Calculated properties

* gas-phase abstraction SiH(N(CH3)2)3 + NH2 → SiH(N(CH2)(CH3))(N(CH3)2)2 + NH3: ωB97X-D3(BJ) reaction entropy ΔS$_{r}$ (298 K, 1 bar) 10.7 J/(mol K), zero-point vibrational energy contribution to the heat of reaction 4.5 kJ/mol
* Sc(CH$_{3}$O)Br$_{2}$ + CH$_{3}$OH → Sc(CH$_{3}$O)$_{2}$Br + HBr (gas-phase protonolysis): ωB97X-D3(BJ) reaction entropy ΔS$_{r}$ (298 K, 1 bar) -8.4 J/(mol K), zero-point vibrational energy contribution to the heat of reaction -12.6 kJ/mol